TiAs (P-6m2), -1% biaxial strain in the (0001) plane
functional: PBEsol+DMFT
largest lasting moment of a d shell in the paramagnet: 0.331 μB
largest instantaneous moment of a d shell: 1.629 μB
mass enhancement of the quasiparticles: 1.278

RbKPdBr2Cl2 (P2/m, no. 10)
functional: HSE06
computed band gap: 2.80 eV

InScO3 (P63/mmc, no. 194)
functional: PBEsol
volume: 12.8 Å³/atom

SnGe2SeTeS (Cm, no. 8)
functional: optB86b-vdW
density of states within about 0.4 eV of the Fermi level: 0.083 states/eV per atom

Sc2AlN3 (C2/c, no. 15)
functional: PBEsol
volume: 10.3 Å³/atom

CaInAlTe4 (P4/nbm, no. 125)
functional: r2SCANh+SOC
remark: doubtful: the step to a band edge, which was taken from another method's bands, may not hold here
computed band gap: 1.12 eV

MgHgSn2P4 (I-4)
functional: LAK
remark: doubtful: it includes the strain energy of another functional's geometry
formation energy: -0.16 eV/atom

WSnO4 (Pnna, no. 52), +1% (001) biaxial strain
functional: HSE06
energy relative to the unstrained cell: 1.306 meV/atom
mean in-plane stress, positive in tension: 1.512 GPa

BeCd3S4 (P-43m, no. 215), +0.5% (001) biaxial strain
functional: r2SCAN
remark: without LO-TO splitting
highest zone-center phonon: 451 cm-1

VHfCN (I-4m2, no. 119)
functional: PBEsol
remark: without LO-TO splitting
highest zone-center phonon: 742 cm-1

Ca2OPo (P4/nmm, no. 129)
functional: PBEsol
shear modulus (Hill average): 24.56 GPa
Young's modulus (Hill average): 63.71 GPa
elastic constant C11: 88.33 GPa
elastic constant C12: 70.17 GPa
elastic constant C13: 17.36 GPa

Ta2V3Cr (R-3m)
functional: MACE-MPA-0 (machine-learned potential)
remark: without LO-TO splitting
highest zone-center phonon: 282 cm-1

Ta2V3N5 (P-6m2, no. 187)
functional: PBEsol
elastic constant C33: 895.4 GPa
elastic constant C44: 257.1 GPa
Poisson's ratio (Hill average): 0.205
longitudinal speed of sound in a polycrystal: 8.177 km/s
transverse speed of sound in a polycrystal: 4.980 km/s
elastic Debye temperature: 777.7 K

ScInAuAl (Pmmm, no. 47), at the lattice parameters of ScInGaAl
functional: r2SCAN
computed band gap: 0.00 eV

Mg2Zn3STe4 (R3m, no. 160), +1.5% (11-20) biaxial strain
functional: HSE06
computed band gap: 1.95 eV

Ti3RuPd4 (P4/mmm, no. 123)
functional: r2SCAN
volume: 15.0 Å³/atom

Sn5Ge4Si3 (P3m1, no. 156)
functional: LAK
remark: doubtful: it includes the strain energy of another functional's geometry
formation energy: 0.20 eV/atom

Hf2TiRu3Fe3Ge3 (Imm2, no. 44)
functional: HSE06
hole mass (harmonic mean over directions): 0.265 m_e
energy of mixing from TiRuFeGe and HfRuFeGe in the F-43m structure: 7.640 meV/atom

ordered Sr0.5Ca0.5O2 (C2, no. 5), +3% (001) biaxial strain
functional: r2SCAN
remark: without LO-TO splitting
highest zone-center phonon: 864 cm-1

Al2WO6 (P-31m, no. 162), at 2.5 GPa
functional: PET-MAD-S 1.6 (machine-learned potential)
volume: 9.2 Å³/atom

AlGa2PO7 (Cm)
functional: LDA
remark: doubtful
hole mass (harmonic mean over directions): 2.457 m_e

NbTiGe (I4/mmm, no. 139), at the lattice parameters of HfTiGe
functional: r2SCAN
lowest optical phonon at the zone centre (negative if imaginary): 85.95 cm⁻¹

Li2HF (C2/m, no. 12)
functional: PET-OMAD-S (machine-learned potential)
volume: 8.0 Å³/atom

GeSn2Se6 (C2/m)
functional: PET-OMat-S (machine-learned potential)
remark: doubtful: it includes the strain energy of another functional's geometry
formation energy: -0.24 eV/atom